First-principles data

Within r2SCAN with HSE06 band edges, interstitial H in Bi14Mo5O36 (C2) (remark: further charges may be stable) is found to have an E(+/0) - E_VBM of 2.83 eV, an E_CBM - E(+/0) of 0.81 eV, an E(0/−) - E_VBM of 2.83 eV and an E_CBM - E(0/−) of 0.81 eV.

Within HSE06 hybrid DFT, interstitial H in SrCa8As6 (R-3) is found to have an E(+/−) - E_VBM of 0.85 eV and an E_CBM - E(+/−) of 1.20 eV.

Mg_Cu in stannite-type Cu2HgSnTe4 was studied in HSE06 hybrid DFT (remark: further charges may be stable), where its E(+/0) - E_VBM equals 0.39 eV and its E_CBM - E(+/0) equals 0.00 eV.

Within r2SCAN meta-GGA, Zn2Ti3O8 (31-1) (C2/m) (terminated by O over O and Ti, from the bulk band edges) is found to have an IP of 7.39 eV.

Cl vacancy in Cs2GeCl6 (Fm-3m) (in the growth that favours it most) was studied in r2SCAN+rVV10 with HSE06 band edges, where its ΔH_f (E_F = E_VBM + E_g/2) equals -0.05 eV.

H_i in Zn2BeO3 (Imm2) was studied in DD-RSH-CAM (remark: further charges may be stable), where its E(+/−) - E_VBM equals 5.02 eV and its E_CBM - E(+/−) equals 0.14 eV.

Within r2SCAN+rVV10 with HSE06 band edges, Te on Sn's site in Sn3TeSe8 (R-3m) (in the growth that favours it most) (remark: further charges may be stable; Its formation energy is below zero at every Fermi level, so either the crystal takes up this defect in bulk, or a competing phase that would limit it isn't listed) is found to have a ΔH_f (E_F = E_VBM + E_g/2) of -0.14 eV.

Within r2SCAN+rVV10, zinc-blende MgTe (210) (terminated by a half layer of Mg over Te, from the bulk band edges) is found to have an electron affinity (EA) of 3.89 eV.

A self-trapped electron in CaB2C2 (I4/mcm) was studied in r2SCAN meta-GGA (remark: no self-trapped carrier was found), where its polaron self-trapping energy equals 0.00 eV.

CsTmZnTe3 (001) (Cmcm) (terminated by a half layer of CsZnTe over Te, from the bulk band edges) was studied in r2SCAN+rVV10 (remark: 4f levels left out), where its electron affinity (EA) equals 2.76 eV.

Within r2SCAN meta-GGA, a neutral B vacancy in UFe2B6 (Immm) (site 4h at 0 0.14 0.5, B-rich) is found to have a ΔE_f without atomic relaxation of 1.77 eV and a net moment change of 0.0 μB.

La3Co2B2N3 (110) (I4/mmm) (terminated by a half layer of Co over La3B2N3) was studied in r2SCAN meta-GGA, where its azimuthally averaged tensile surface stress equals 2.2 N/m.